Nd2Mo4O15 [P-1], (1-10)-oriented surface
functional: the study of adsorption in HSE06+D4 (starting from r²SCAN's structures)
CO adsorption energy (HSE06+D4): -0.42 eV

MgAl2SiN4 [I-42m], (102)-oriented surface
functional: the study of adsorption in HSE06+D4 (starting from r²SCAN+rVV10's structures)
CO adsorption energy (HSE06+D4): -1.54 eV